Calculated properties

- hexagonal LiMg (P-6m2): HSE06 (remark: doubtful) mean Fermi velocity 9.511 10⁵ m/s
- Ca2CuIn (P4/mmm), on the lattice of Ca2AgIn: LAK (remark: doubtful) mean Fermi velocity 5.277 10⁵ m/s
- Nb3Pd (P4/mmm): AM05 mean Fermi velocity 3.654 10⁵ m/s
- tetragonal AgCu (P4/nmm), at the lattice parameters of RhCu: r2SCAN (remark: doubtful) mean Fermi velocity 10.65 10⁵ m/s